DFT results

Compound & Space group & Functional & Remark & me* [m₀] \\
\hline
Al2TeSeAt2 & P-1 & r²SCAN+D3(BJ) & doubtful & 0.40 \\
gallium aluminum antimonide GaAlSb2 & Pmm2 & vdW-DF-cx & doubtful & 0.04 \\
Cd3STeSe & Cm & DFT-PBEsol & doubtful: the gap is so narrow that the bands may be inverted & 0.05 \\
Na3Sr3P2Sb & P-62m & mBEEF & - & 0.30 \\
magnesium cadmium oxide Mg4CdO5 & I4/m & WC & - & 0.29 \\
PtTeBr2 & P21/m & rev-vdW-DF2 & - & 0.42 \\
lanthanum rhodium hydride LaRhH6 & R-3m & SG4 & - & 0.50 \\
HfGe3Si2N8 & R3m & DFT-r2SCAN & - & 0.39 \\
silver sodium hydride Ag2Na3H5 & C2/m & BEEF-vdW & - & 0.75 \\
NaCaAsO4 & I-4 & DFT (LDA) & - & 0.51 \\
TiSi3C4 & P3m1 & GFN1-xTB (tight binding) & - & 1.76 \\
lanthanum lutetium niobium sulfide LaLuNb2S8 & I-4 & DFT-r2SCAN & - & 1.35 \\
lutetium aluminum oxide LuAl3O6 & R3 & DFT-r2SCAN & - & 0.42 \\
Mg2Hg2STe2Se & Amm2 & MS0 & - & 0.11 \\
CuK4CsO2S & P4/mmm & DFT-PBEsol & - & 0.68 \\
CuAsS2 & Pnma & DFT-r2SCAN & - & 0.42 \\